First-principles data

## O dangling bond (backed by two Hf) with Cl in place of the O near the interface of amorphous HfO2 on monolayer MoS2, 1.4 Å into the amorphous HfO2 from interface 2
HISS results
remark: one site in one model; shallow levels aren't counted
stable charge across the gap of monolayer MoS2: 0.00 e